formula; symmetry; system; functional; vacancy formation energy for the most electropositive element with RPA correction [eV]
tetragonal AuBaGa2Ge; I4mm, tetragonal; neutral vacant Ba site; r2SCAN with the RPA's correction; 3.94